Calculated properties

* H2O2 adsorbed on α-cristobalite SiO2(101) with 4.9 single silanols per nm², coverage 0.61 per nm², intact: r2SCAN+rVV10 net Bader charge on the adsorbate 0.01 e, vacuum level shift on adsorption -0.35 eV
* Ru(CH2CHCHCH)(PhEt) adsorbed on Ru(0001), PhEt: ethylbenzene: rev-vdW-DF2 net Bader charge on the adsorbate -0.26 e, work function change on adsorption (one adsorbate per 1.59 nm²) -1.22 eV, highest harmonic wavenumber of the adsorbate 3111 cm-1
* adsorbed RhCl on Rh(111) with preadsorbed CO at 4.0 per nm², simulation cell of 1.01 nm² in the surface plane: rev-vdW-DF2 net Bader charge on the adsorbate 0.05 e, work function change on adsorption -0.48 eV, highest harmonic wavenumber of the adsorbate 292 cm-1
* NMe3 adsorbed on a free monolayer of MoS2, not dissociated, surface concentration 0.72E14 cm-2: r2SCAN+rVV10 net Bader charge on the adsorbate 0.03 e, vacuum level shift on adsorption -0.32 eV
* W(CO)₆ adsorbed on an isolated graphene sheet, not dissociated, surface concentration 0.77E14 cm-2: r2SCAN+rVV10 net Bader charge on the adsorbate -0.02 e, work function change on adsorption 0.02 eV
* CH₂CHCH adspecies on the Si-terminated (011) surface of PtSi (cell axes b < a < c): rev-vdW-DF2 net Bader charge on the adsorbate -1.25 e, work function change on adsorption (one adsorbate per 1.58 nm²) -0.37 eV, highest harmonic wavenumber of the adsorbate 3030 cm-1
* SiHOH adsorbed on Si-terminated Mo5Si3(110): rev-vdW-DF2 net Bader charge on the adsorbate -0.02 e, work function change on adsorption (one adsorbate per 1.01 nm²) 0.27 eV, highest harmonic wavenumber of the adsorbate 3679 cm-1
* NH3 adsorbed on bare bixbyite In2O3(111), coverage 0.56 per nm², intact: r2SCAN+rVV10 net Bader charge on the adsorbate 0.11 e, vacuum level shift on adsorption -0.50 eV